Computed values

rVV10 run on PtNbSe₄ [P2/m, monoclinic], at the lattice parameters of ZrNbSe₄ finished: wavenumber of the lowest-lying optical phonon at the Brillouin zone centre (negative if imaginary) = -120.3 1/cm
DFT (PBEsol) run on YIn₂ScO₆ [P1, triclinic] finished: wavenumber of the lowest-lying optical phonon at the Brillouin zone centre (negative if imaginary) = 90.22 1/cm, ε_∞ (isotropic average) = 4.596, directionally averaged long-wavelength refractive index = 2.144
B3LYP run on MgY2F8 [C2/m] finished: wavenumber of the lowest-lying optical phonon at the Brillouin zone centre (negative if imaginary) = 111.0 1/cm
PET-MAD-S 1.6 (machine-learned potential) run on Rh2Zr3Cd [Fmmm], on the lattice of Rh2CdIn3 finished: wavenumber of the lowest-lying optical phonon at the Brillouin zone centre (negative if imaginary) = -110.4 1/cm
hybrid DFT (HSE06) run on ordered ScTa₀.₅Nb₀.₅O₄ [P2, monoclinic] finished: wavenumber of the lowest-lying optical phonon at the Brillouin zone centre (negative if imaginary) = 130.3 1/cm
hybrid DFT (HSE06) run on L21 MnCo₂Ge, under 7.5 GPa finished: wavenumber of the lowest-lying optical phonon at the Brillouin zone centre (negative if imaginary) = 231.3 1/cm
DFT (PBEsol) run on ordered Mg₀.₅Zn₀.₅Se₀.₅Te₀.₅ [R3m, rhombohedral], biaxially strained by +1.6% in the (0001) plane, cell otherwise fixed finished: wavenumber of the lowest-lying optical phonon at the Brillouin zone centre (negative if imaginary) = 49.13 1/cm
rVV10 run on CTe2 [Pa-3], at 3 GPa finished: wavenumber of the lowest-lying optical phonon at the Brillouin zone centre (negative if imaginary) = 25.25 1/cm
hybrid DFT (HSE06) run on Co2NiAl [P4/mmm], -3% uniaxial strain along [110], other dimensions held finished: wavenumber of the lowest-lying optical phonon at the Brillouin zone centre (negative if imaginary) = 176.2 1/cm
hybrid DFT (HSE06) run on BaRh₂P₂ [I4/mmm, tetragonal] finished: wavenumber of the lowest-lying optical phonon at the Brillouin zone centre (negative if imaginary) = 82.54 1/cm
DFT (r2SCAN) run on LaYO₄ [P1, triclinic], (010)-plane biaxial strain: +4.5% finished: wavenumber of the lowest-lying optical phonon at the Brillouin zone centre (negative if imaginary) = 105.0 1/cm, ε_∞ (isotropic average) = 3.909, directionally averaged long-wavelength refractive index = 1.977
DFT (r2SCAN) run on Co₂NiAl₃ [C2/m, monoclinic] finished: wavenumber of the lowest-lying optical phonon at the Brillouin zone centre (negative if imaginary) = 167.8 1/cm
hybrid DFT (HSE06) run on Ba₃SeTe₂ [Immm, orthorhombic] finished: wavenumber of the lowest-lying optical phonon at the Brillouin zone centre (negative if imaginary) = 58.35 1/cm
DFT (PBEsol) run on KYSTe [R3m, rhombohedral] finished: wavenumber of the lowest-lying optical phonon at the Brillouin zone centre (negative if imaginary) = 97.91 1/cm, ε_∞ (isotropic average) = 6.339, directionally averaged long-wavelength refractive index = 2.518, double refraction (n_e − n_o) = -0.497
r²SCAN+rVV10 run on CaSnCl₄ [C2/m, monoclinic], at the lattice parameters of CaSnBr₄ finished: wavenumber of the lowest-lying optical phonon at the Brillouin zone centre (negative if imaginary) = -38.26 1/cm
DFT (PBEsol) run on Cu₂ZnI₄ [I4̄2m, tetragonal] finished: wavenumber of the lowest-lying optical phonon at the Brillouin zone centre (negative if imaginary) = 51.13 1/cm, ε_∞ (isotropic average) = 5.828, directionally averaged long-wavelength refractive index = 2.414, double refraction (n_e − n_o) = 0.010